Computed values

Crystal; System; Theory; Remark; Result
the reaction MoO2I2* → MoO2I* + I* on Si-terminated Mo5Si3(110); -; RPBE//rev-vdW-DF2; "close to its periodic image, so may depend on the cell's size; it probably has a faster way to split; no saddle, as the path falls straight to the products"; "E_max(proposed path) − E(adsorbed reactant) 0.28 eV; E_a,app along the proposed path (gas-phase reactant as reference) -1.22 eV"
elementary step MoO2Br2* → MoOBr2* + O* on NH-covered Mo(321) with 12.6 preadsorbed NH per nm²; cell cross-section 1.11 nm^2; RPBE//rev-vdW-DF2; "it may split as it lands; a ligand has nearly left the adsorbed molecule; the barrier may be far too high, as the top wasn't joined to the reactant; no saddle, as the path falls straight to the products"; E_max(proposed path) − E(adsorbed reactant) 0.47 eV
the reaction Rh(C2H4)2(acac)* → Rh(C2H4)(acac)* + C2H4* on Rh(111) precovered with 10.2 Si per nm²; 1.57 nm² cell, acac: acetylacetonate; RPBE//rev-vdW-DF2; "the surface itself rearranges; a bond is so stretched that an adsorbate may be little more than its pieces; an adsorbed state may be short-lived; no saddle was found on the path; further bonds break past the saddle"; E_max(proposed path) − E(adsorbed reactant) 0.27 eV
the reaction SiClOCH(CH3)2* → SiOCH(CH3)2* + Cl* on Si/Ti-terminated C54-TiSi2(131) (axes a < b < c); -; r²SCAN+rVV10//rev-vdW-DF2; "the same calculation in rev-vdW-DF2 missed its lab check; no saddle, and the path may rise further"; E_max(proposed path) − E(adsorbed reactant) 0.06 eV
Al(CH3)2Cl* → Al(CH3)Cl* + CH3* on the (110) face of IrAl, Al/Ir-terminated, with 2.9 CH2CHCH2 nm⁻² preadsorbed; cell cross-section 1.02 nm^2; rev-vdW-DF2; "this method missed its lab check on clean surfaces' barriers; no saddle, and the path may rise further"; "E_max(proposed path) − E(adsorbed reactant) 0.36 eV; E_a,app along the proposed path (gas-phase reactant as reference) -1.40 eV"
the reaction O2* → 2 O* on Hf/N-terminated HfN(100); -; rev-vdW-DF2; "this method missed its lab check; no saddle was found on the path"; "E_max(proposed path) − E(adsorbed reactant) 0.00 eV; E_a,app along the proposed path (gas-phase reactant as reference) -4.17 eV"
splitting of surface-bound RhF4 into surface-bound RhF3 and F on the Al/Rh-terminated (110) face of RhAl already carrying 7.9 adsorbed carbon atoms per square nanometer; cell cross-section 1.01 nm^2; RPBE//rev-vdW-DF2; "the surface itself rearranges; the layer rearranges into a lower form than its reference; the layer has a lower arrangement that the search missed; counts from the reactant's rearranged layer; may include a further rebuilding of the surface; the layer is metastable; no saddle was found on the path; further bonds break past the saddle"; E_max(proposed path) − E(adsorbed reactant) 0.00 eV
splitting of adsorbed MoO2Cl2 into adsorbed MoO2Cl and one chlorine adatom on Si-terminated Mo3Si(110) with silicon predeposited at an areal density of 8.9 atoms/nm²; cell cross-section 1.35 nm^2; RPBE//rev-vdW-DF2; "an adsorbed state may be short-lived; no saddle, as the path falls straight to the products"; E_max(proposed path) − E(adsorbed reactant) 0.14 eV
dissociation of adsorbed AlH(CH2CHCH2) into adsorbed AlH and CH2CHCH2 on the Al-terminated NiAl(100) surface; -; r²SCAN+rVV10//rev-vdW-DF2; "the same calculation in rev-vdW-DF2 missed its lab check; no saddle, as the path falls straight to the products"; E_max(proposed path) − E(adsorbed reactant) 0.00 eV
reaction Al(CH3CH(CH2)CH3)I2* → Al(CH3CH(CH2)CH3)I* + I* on Al/Cu-terminated η2-CuAl(001) (axes b < c < a); -; optB88-vdW//rev-vdW-DF2; "the same calculation in rev-vdW-DF2 missed its lab check; no saddle was found on the path"; "E_max(proposed path) − E(adsorbed reactant) 0.37 eV; E_a,app along the proposed path (gas-phase reactant as reference) -2.23 eV"
dissociation of adsorbed Si3H8 into adsorbed SiH3SiH2SiH2 and H on the I-covered, Si-terminated TaSi2(10-12) surface (6.5 I nm⁻²); cell cross-section 1.53 nm^2; RPBE//rev-vdW-DF2; "the surface itself rearranges; an adsorbed state may be short-lived; it may split as it lands; the search may have missed a lower arrangement of the layer; the barrier may be far too high, as the top wasn't joined to the reactant; no saddle, as the path falls straight to the products; further bonds break past the saddle; the reactant is unbound in this method, so this means little"; E_max(proposed path) − E(adsorbed reactant) 3.00 eV
the reaction Si3H8* → SiH3SiH2* + SiH3* on Si-terminated tetragonal WSi2(112) precovered with 9.6 CO per nm²; 1.24 nm² cell; r²SCAN+rVV10//rev-vdW-DF2; "the same calculation in rev-vdW-DF2 missed its lab check on clean surfaces' barriers; the surface itself rearranges; the layer rearranges into a lower form than its reference; the layer has a lower arrangement that the search missed; counts from the reactant's rearranged layer; the search may have missed a lower arrangement of the layer; may include a further rebuilding of the surface; the layer is metastable; a lower path may have been missed; no saddle, and the path may rise further"; E_max(proposed path) − E(adsorbed reactant) 2.92 eV
dissociation of adsorbed SiH3CH3 into adsorbed SiH2CH3 and H on the Cl-covered, Si-terminated NbSi2(10-12) surface (9.1 Cl nm⁻²); cell cross-section 1.53 nm^2; RPBE//rev-vdW-DF2; "the surface itself rearranges; an adsorbed state may be short-lived; the layer has a lower arrangement that the search missed; the layer rearranges into a higher form than its reference, and a lower one may exist; the search may have missed a lower arrangement of the layer; may include a further rebuilding of the surface; the barrier may be far too high, as the top wasn't joined to the reactant; getting through the layer probably has a higher barrier; no saddle, as the path falls straight to the products; the reactant is unbound in this method, so this means little"; E_max(proposed path) − E(adsorbed reactant) 0.90 eV
Zn(C2H5)2* → Zn(C2H5)* + C2H5* on Ni(111); -; RPBE//rev-vdW-DF2; "it probably has a faster way to split; no saddle, as the path falls straight to the products; the reactant is unbound in this method, so this means little"; E_max(proposed path) − E(adsorbed reactant) 0.15 eV
the reaction Cu(hfac)(cod)* → Cu(cod)* + hfac* on Al-terminated θ-CuAl2(001) precovered with 1.6 CH3CH(CH2)CH3 per nm²; 1.83 nm² cell, cod: 1,5-cyclooctadiene, hfac: hexafluoroacetylacetonate; r²SCAN+rVV10//rev-vdW-DF2; "the same calculation in rev-vdW-DF2 missed its lab check on clean surfaces' barriers; the surface itself rearranges; an adsorbed state may be short-lived; it may split as it lands; the layer has a lower arrangement that the search missed; the layer rearranges into a lower form than its reference; no saddle was found on the path"; E_max(proposed path) − E(adsorbed reactant) 0.19 eV
dissociation of adsorbed IrCl(CO)3 into adsorbed Ir(CO)3 and Cl on B-precovered Ir(111) (21.3 B atoms per nm²); cell cross-section 1.03 nm^2; RPBE//rev-vdW-DF2; "the surface itself rearranges; an adsorbed state may be short-lived; the layer rearranges into a higher form than its reference, and a lower one may exist; the search may have missed a lower arrangement of the layer; no saddle, as the path falls straight to the products; the top lies below the separated reactants or products"; E_max(proposed path) − E(adsorbed reactant) -0.13 eV
reaction AlH3(N(CH3)3)* → AlH3* + N(CH3)3* on Al/Sc-terminated Al3Sc(111) precovered with 3.0 (Cp) per nm²; cell cross-section 2.03 nm^2; optB88-vdW//rev-vdW-DF2; "the same calculation in rev-vdW-DF2 missed its lab check on clean surfaces' barriers; the surface itself rearranges; may include a further rebuilding of the surface; no saddle was found on the path"; E_max(proposed path) − E(adsorbed reactant) 0.68 eV
adsorbed Al(C2H5)3 splitting into adsorbed Al(C2H5)2 and adsorbed C2H5 on the Al-terminated (110) facet of Al3Ta, precovered with 5.0 C2H5 nm⁻²; cell cross-section 1.4 nm^2; rev-vdW-DF2; "this method missed its lab check on clean surfaces' barriers; it may split as it lands; the layer rearranges into a higher form than its reference, and a lower one may exist; no saddle, and the path may rise further"; E_max(proposed path) − E(adsorbed reactant) 1.88 eV
splitting of surface-bound Si3H8 into surface-bound SiH3SiHSiH3 and H on the Ni/Si-terminated (111) face of NiSi already carrying 6.9 adsorbed chlorine atoms per square nanometer; cell cross-section 1.16 nm^2; rev-vdW-DF2; "this method missed its lab check on clean surfaces' barriers; an adsorbed state may be short-lived; no saddle was found on the path"; E_max(proposed path) − E(adsorbed reactant) 0.87 eV
reaction AlH3(N(CH3)3)* → AlH3* + N(CH3)3* on Al-terminated γ-TiAl(110) precovered with 3.7 N(CH3)2 per nm²; cell cross-section 1.37 nm^2; optB88-vdW//rev-vdW-DF2; "the same calculation in rev-vdW-DF2 missed its lab check on clean surfaces' barriers; the layer rearranges into a higher form than its reference, and a lower one may exist; an adsorbed state may be short-lived; the barrier may be far too high, as the path may not begin at the reactant's lowest pose; the barrier may be far too high, as the top wasn't joined to the reactant; no saddle, as the path falls straight to the products"; E_max(proposed path) − E(adsorbed reactant) 0.49 eV
the reaction NiCp(NO)* → Ni(cyclo[CCHCHCHCH])(NO)* + H* on Ni-terminated δ-Ni2Si(100) (axes b < a < c) precovered with 3.8 Cl per nm²; 1.05 nm² cell; optB88-vdW//rev-vdW-DF2; "the same calculation in rev-vdW-DF2 missed its lab check on clean surfaces' barriers; the layer rearranges into a higher form than its reference, and a lower one may exist; an adsorbate's ring lies on the surface, and has nearly left its metal; no saddle was found on the path"; E_max(proposed path) − E(adsorbed reactant) 1.54 eV